Simulation summary

r2SCAN run on interstitial H near the interface of monoclinic HfO2(001) on amorphous SiO2, 0.6 Å into the monoclinic HfO2 from interface 2, bonded to 1 O at charge +2, bonded to 1 Hf + 1 Si at charge -1 (remark: one site in one model; one charge is only metastable; its depth differs with its charge; the same calculation in HSE06 missed its lab check) finished: (+2/+1) charge transition level above the VBM of monoclinic HfO2 = -0.99 eV